Simulation summary

With PBEsol, we obtain for V2MoO8 in Cmm2 (-1.5% uniaxial strain along [010]) (remark: doubtful) an average electronic part of the relative permittivity of 6.262 and an isotropically averaged refractive index n(λ → ∞) of 2.502.